{"formula": "Na2Ni(SeO4)2·2H2O", "sg": "P-1", "xc": "r²SCAN+U", "remark": "without LO-TO splitting", "top optical phonon [cm-1]": 3409}
{"formula": "molybdenum diphosphide (MoP2)", "sg": "Cmc2_1", "xc": "r2SCAN meta-GGA", "highest phonon energy [meV]": 67}